First-principles data

| Compound | Symmetry | Case | Method | Remark | Result |
|---|---|---|---|---|---|
| HfC | #225 | Ag_Hf, rich limits set by the pure elements or spontaneous vacancies, ignoring other compounds | RPBE on r2SCAN geometries | not checked against measurements | solution energy of Ag under Hf-rich conditions, relative to bulk Ag 6.51 eV; solution energy of Ag under C-rich conditions, relative to bulk Ag 5.39 eV |
| (21-34) twin interface in Hf (hcp) | - | - | DFT (r2SCAN) | not checked against measurements | work of separation relative to the crystal's relaxed free surfaces 3.34 J/m^2; work of separation of the perfect crystal along the grain boundary planes 4.32 J/m^2 |
| zinc-blende GaP | #216 | Al_i, charge +1, no free-carrier scattering, 1e20 defects/cm³ | r2SCAN + T-matrix and Boltzmann transport | this method missed its lab check on dopants that give free carriers; the defect's scattering is probably a little low; may not be converged in the phonon mesh | κ_lat at 300 K with defect-induced IFC changes alone (defect mass set to zero) 32.2 W/(m·K) |
| Ge(SiH3)(OH)2-SiH3 + H2O2 reaction in water (Ge–Si bond oxidation, cluster model of SiGe) | - | 6 further explicit waters, etchant at 1 mol/L, an alternative to the lowest path found, multistep oxidation | LC-ωPBE-D3(BJ)/SMD//B3LYP-D4 | this method missed its lab check; rough, as a constrained structure stands in for a saddle; ωB97M-V's barriers for Ge and SiGe are far above those from measured etch rates | ΔG‡ at 25 °C (maximum rise in G from the reactants or any prior minimum) 105.7 kJ mol⁻¹ |
| amorphous Ga2O3 | - | O atom (neighbours Ga at 1.83 Å (which has 4 O), Ga at 1.89 Å (4 O), Ga at 1.98 Å (5 O); 2.41 Å from the defect) at interstitial H (charge -1; as H on metal; nearest metals Ga at 1.6 Å, Ga at 1.8 Å, Ga at 3.3 Å, Ga at 3.3 Å and Ga at 3.4 Å) | DFT (r2SCAN) | such values missed their lab check; a learned potential made the glass; usually not the lowest form at this charge | oxygen-17 quadrupolar coupling C_Q 4.91 MHz; quadrupole asymmetry parameter η 0.56 |
| single Nb adatom on a WS2 monolayer | - | unreacted with the surface | DFT-PBEsol | the same calculation in r2SCAN+rVV10 missed its lab check; the intact adatom is only metastable; the program warned about an electronic state | adatom binding energy E_b, free-atom reference (positive = bound) 2.68 eV |
| rutile SnO2 | #136 | V_O, net spin 1 μB at charge +1 and 0 μB at charge 0 | DD-r2SCAN | such values missed their lab check | full width at half maximum of the emission band at 0 K for hole capture at charge 0 0.48 eV |
| Mo | Im-3m | Ni on Mo's site, 108-site supercell | DFT (r2SCAN) | - | Ni site moment, m(Ni) 0.00 Bohr magnetons |
| subsurface interstitial P under the TiN(100) surface | - | 1.4 P atoms/nm², most stable site 2.15 to 4.3 Å deep | r2SCAN+rVV10 on rescaled rev-vdW-DF2 geometries | the same calculation in rev-vdW-DF2 missed its lab check on pure metals; metastable, as a structure with a displaced host atom lies over 1 eV lower | energy of absorption per P atom from PH3 gas with release of 3/2 H2 gas (negative if exothermic) 9.04 eV; E_rel with respect to P_ads 9.27 eV |
| amorphous phase of In-Ga-Zn-O with 3:1:1 cation stoichiometry | - | H atom (neighbours Zn at 1.63 Å (which has 3 O), In at 2.26 Å (5 O); nearest O at 2.58 and 2.77 Å) at interstitial H (charge -1; as H on metal; nearest metals Zn at 1.6 Å, In at 2.3 Å, In at 2.6 Å, Zn at 3.7 Å and Ga at 3.7 Å) | LAK on r2SCAN geometries | such values missed their lab check, which had only other elements; a learned potential made the glass; usually not the lowest form at this charge; includes a lasting rearrangement of the glass | ²H quadrupolar coupling constant (C_Q) 0.059 MHz; quadrupole asymmetry parameter η 0.26 |
| the gas-phase protolysis Al(CH3CH(CH3)O)(CH3)2 + CH3OH → Al(CH3CH(CH3)O)(CH3O)(CH3) + CH4 | - | - | transition-state theory with Eckart tunneling on ωB97M-V//ωB97X-D3(BJ) | this method missed its lab check on rates; overstated, as the saddle lies below the reactants | decadic logarithm of the fraction of reactive collisions in the infinite-pressure limit at 100 °C -4.5; decadic logarithm of the fraction of reactive collisions in the infinite-pressure limit at 200 °C -4.8; decadic logarithm of the fraction of reactive collisions in the infinite-pressure limit at 300 °C -5.0; decadic logarithm of the fraction of reactive collisions in the infinite-pressure limit at 400 °C -5.1 |
| polar orthorhombic (Pca21) HfO2 with Sr on 3.12% of the cation sites and Ta on 6.25% of the cation sites | - | stress-free, one quasi-random Hf29Ta2SrO64 cell, uniform polarization reversal through the tetragonal structure | DFT-PBEsol | not checked against measurements | transition-state energy for polarization switching, relative to the initial polar state 66.6 meV per formula unit; energy difference between the reversed and initial states at fixed dopant positions -5.4 meV per formula unit; switched charge density along c divided by two (P_s) 54.1 μC/cm² |
| initially clean amorphous InGaZnO4 with 7.7 O atoms per nm² replaced by S | - | 1.16 nm² cell | r2SCAN+rVV10 | a rebuilt layer, which a real surface needn't reach; one patch of a glass that a learned potential made; the slab may be too thin | ⟨q_Bader⟩ before modification, surface In sites taking up 1 added S 1.93 e; average Bader charge on surface In atoms with 1 added S, after surface modification 1.78 e; mean In–O back-bond length before modification, for back bonds that stay intact, surface In bonded to 1 of the added S 2.154 Å; final mean length of surviving In–O back bonds at surface In coordinated by 1 added S 2.159 Å |
| hydroxylated hexagonal La2O3(0001) at a coverage of 10.0 OH per nm² | - | band of the O-H stretch of weakly hydrogen-bonded OH bonded to three La (one mode per cell) at the reacting site after the step O-H* + O-HfCl3* → (O)2HfCl2* + HCl (earlier: HfCl4 binds at O-H and loses Cl as HCl), 1.2 nm² cell | DFT-PBEsol | one of several forms of this termination; the product may have lower forms | average length of the bonds undergoing the stretching vibration 0.974 Å |
| amorphous SiO2 with a surface OH density of 4.1 nm⁻² | - | band of the torsion of CH3 bonded to C (one mode per cell) at the reacting site after the step O-H* + SiMe3(NEt2) → O-SiMe2(NEt2)* + CH4, 1.5 nm² cell | rev-vdW-DF2 | such values missed their lab check in r2SCAN+rVV10; one small patch, and a learned potential made the glass; the product may have lower forms; less sure, as it couples to atoms that were held | wave number (harmonic) 277 cm^-1 |
| gaseous La(iPr-fmd)2 | - | name: bis(N,N'-diisopropylformamidinato)lanthanum | binary-encounter-Bethe (BEB) theory on G0W0 levels//ωB97X-D3(BJ) | not checked against measurements | total cross section for ionization by electron impact at 8 eV 3.05 Å²; total cross section for ionization by electron impact at 10 eV 4.79 Å²; total cross section for ionization by electron impact at 12 eV 6.94 Å²; total cross section for ionization by electron impact at 15 eV 12.7 Å²; total cross section for ionization by electron impact at 20 eV 24.4 Å²; total cross section for ionization by electron impact at 30 eV 41.1 Å² |